formula; symmetry; system; method; remark; result
Rb4Hg2O; C2/m; (010) surface, 6.3 Å film; r2SCAN; -; theoretical energy band gap 0.0 eV
YNbSn; P4/nmm; -; r²SCAN+rVV10; -; formation energy -0.6 eV/atom
Pt2CuGa; P4/mmm; neutral Cu-on-Pt antisite, 32-atom cell; HSE06; -; DOS within ~0.4 eV of EF 0.175 states/eV per atom
MgLa2Zn4Si3; C222; Sb_Si (4-fold site), 1 out of 9; PBEsol; -; "cell parameter a 5.949 Å; lattice constant b 5.960 Å; c-axis lattice parameter 10.76 Å; average nearest-neighbor distance at the 4-coordinate dopant site 2.773 Å; per-atom volume change ΔV/V0 2.184 %"
CsGaP; Immm; (100) surface, 3.8 Å film; r2SCAN; -; ionization potential 3.7 eV
AlB4P3Sb2; R3m; -; r²SCAN+rVV10; -; "strong optical absorption onset E_onset at 10 μm⁻¹ 2.860 eV; reflectance R at λ = 589 nm 31.10 %; n at 589 nm 3.522; Im(ñ) at 589 nm 0.032; n at 193 nm 1.869; Im(ñ) at 193 nm 3.062"
NbCu2Zn3(110) slab; P4/mmm; thickness t = 4.0 Å; PBEsol; -; surface energy γ 1.6 J m-2
PtPd3Al3Ge; R3; O_i[0], supercell of 32 atoms; HISS; -; DOS within ~0.4 eV of EF 0.138 states/eV per atom
Zn3S2Se; Pm; Cd_Zn (site 4 of 6), 1 out of 12; r2SCAN; -; "cell parameter a 6.758 Å; lattice constant b 3.905 Å; c-axis lattice parameter 9.567 Å; average nearest-neighbor distance at the 4-coordinate dopant site 2.512 Å; per-atom volume change ΔV/V0 2.234 %"
CaZnSbH; R3m; (11-20) surface, 8.6 Å film; BLYP+D3(BJ); -; surface energy γ 0.9 J m-2
Pb2CdS2Se; P1; -; HISS; doubtful; electron effective mass m* 0.23 m0
SrHfPd2(110) slab; P4/mmm; thickness t = 4.8 Å; PBEsol; -; DOS within ~0.2 eV of EF 0.691 states/eV per atom
ordered MgSe0.5Te0.5(11-20) slab; P3m1; thickness t = 6.6 Å; HISS; doubtful: it includes the strain energy of another functional's geometry; surface energy γ 0.4 J m-2
Mg6RhBi2(10-10) slab; P-62m; thickness t = 21.1 Å; HSE03; -; vacuum work function 3.8 eV
RbO8; P4/mmm; Rb_i[0], supercell of 36 atoms; HSE06+D3(BJ); -; DOS within ~0.4 eV of EF 0.312 states/eV per atom
SrRh2SiAs; I4mm; -; HSE06; doubtful: it includes the strain energy of another functional's geometry; formation energy -1.0 eV/atom